First-principles data

formula	case	theory	remark	Ead (negative values indicate attraction to the surface) [eV]
SiMe4 adsorbed on bare α-quartz SiO2(0001), closed by siloxane bridges	coverage 0.70 per nm², intact	rev-vdW-DF2//r2SCAN+rVV10	not checked against measurements	-0.28